Computed values

formula; space group; case; method; calculated band-gap energy [eV]
Sc3YBN5; R3m; -; WC; 0.00
HfTaC2; No. 8; -; DFT (PBEsol); 0.00
B4P2AsSb; No. 25; -; PBEsol0; 2.06
Pb5SnSe6; No. 10; +0.8% equibiaxial strain in (010); HSE06 hybrid DFT; 0.43
ordered SnGe0.5Si1.5N4; No. 6; +2.4% equibiaxial strain in (001); DFT-LDA; 1.91
SnTiO2Te; No. 25; -; DFT-LDA; 0.00
BaHfSn2O7; Imma; on the lattice of BaHfTi2O7; HSE06 hybrid DFT; 4.38
ordered Cd0.5Zn0.5O; No. 156; -1% equibiaxial strain in (0001); DFT-LDA; 0.00